First-principles data

| Crystal | Space group | Method | Result |
|---|---|---|---|
| Cl2FKPd | P4/mmm | r2SCAN | EFG V_zz (K) -0.112 ×10²¹ V/m²; quadrupole asymmetry parameter for potassium 0.00; absolute value of the nuclear quadrupole coupling constant of potassium 0.164 MHz; K NQR frequency ν_NQR (highest line) 0.082 MHz; EFG V_zz (Cl) 20.2 ×10²¹ V/m²; quadrupole asymmetry parameter for chlorine 0.04 |
| Ca7Cu17O24 | Pm | HSE06 | calculated direct band gap 3.09 eV |
| Rb2SeBr4Cl2 | I4/mmm | r²SCAN+rVV10 | energy above the convex hull 4 meV/atom; cohesive energy 2.60 eV/atom; mass density 3.89 g/cm^3 |
| Ni3Rh3Se8 | R-3m | r2SCAN | 3d orbital population per Ni atom (occupied states) 8.7; centre of gravity of the occupied Ni 3d states with respect to the Fermi energy -2.09 eV; 4d orbital population per Rh atom (occupied states) 8.0; centre of gravity of the occupied Rh 4d states with respect to the Fermi energy -2.87 eV; 4p orbital population per Se atom (occupied states) 4.4; centre of gravity of the occupied Se 4p states with respect to the Fermi energy -4.06 eV |